Simulation summary

ZnSiO₃ ilmenite, In substitutional on Zn (InZn), 1 in 8; MACE-MPA-0+D3(BJ) (machine-learned potential); substitutional energy 1.0 eV